Calculated properties

When a neutral interstitial Li atom (Li(i)) in CsFeCl4 (Pnma) (24-atom supercell, referenced to the pure elements) is calculated with GGA-PBEsol, the E_form is -2.25 eV.
We ran LDA on a two-dimensional structure of ordered SnS0.5Se1.5 (R-3m) (layer count 1) and found that its CBM depth below vacuum is 5.43 eV.
When As substituting for Pd in A15 V3Pd (Pm-3n) (1 in 8) is calculated with r2SCAN+SOC, the density of states N(E) averaged over approximately E_F ± 0.4 eV is 1.106 states/eV per atom.
We ran LDA on a two-dimensional structure of MnSnSe4 (P2/m) (3-layer stack) and found that its calculated band gap E_g is 0.00 eV.
When Ba2Sc2O5 (C2/c) is calculated with HSE, the calculated largest E_g near the Fermi energy is 4.793 eV and the calculated E_LUMO − E_HOMO is 4.793 eV.
When S substituting for Sb in zinc-blende GaSb (F-43m) (1 in 16) is calculated with MACE-MPA-0 (machine-learned potential), the energy of substitution is -0.26 eV.
When Rb4Sn2Te9I (P1) (far configuration) is calculated with r²SCAN (remark: doubtful), the defect pairing energy (negative when pairing is favourable) is -0.359 eV.
We ran v2-sregTM on the (100) facet of Pd5In2Ge (Pbam) (14.0 Å thick film) and found that its calculated band gap E_g is 0.00 eV.
When a neutral As vacancy (V(As)) (site 3 of 3) in Ga6NP2As3 (C2) (36-atom supercell, referenced to the pure elements) is calculated with HSE (remark: doubtful: it includes the strain energy of another functional's geometry), the E_form is 3.15 eV.
We ran BEEF-vdW on a P atom occupying a S lattice site (P(S)) (next to 1 Cu and 3 Sc) in YSc4CuS8 (R3m) (1 of 16 replaced) (remark: doubtful: it includes the strain energy of another functional's geometry) and found that its energy of substitution is 2.65 eV.
When the (010) facet of ZrNbNiP (P21/m) (3.6 Å thick film) is calculated with HSE, the density of states N(E) averaged over approximately E_F ± 0.2 eV is 0.457 states/eV per atom.
We ran HSE03 on Y3HfNi8 (R3m) and found that its density of states N(E) averaged over approximately E_F ± 0.4 eV is 0.488 states/eV per atom.